We ran DFT (PBEsol) on Sc3InGa2N6 in C2/m, no. 12 (remark: doubtful: it includes the strain energy of another functional's geometry) and found that its energy of mixing from ScInN2 and ScGaN2 in the P4/mmm structure is 1.902 meV/atom.